With r2SCAN, we obtain for NiTa2Ge2 (C2/m) a computed E_g of 0.00 eV.

Calculations on Rh5Pt (P4/mmm) (in the unit cell of Rh5Co) with HSE06 yield a computed E_g of 0.00 eV.

Calculations on Ag3TiF7 (Cm) with r2SCAN yield a computed E_g of 1.59 eV.

With r2SCAN, we obtain for Pb4Zn3S7 (R3m) (remark: doubtful: so small a gap may close between the k-points) a computed E_g of 0.10 eV.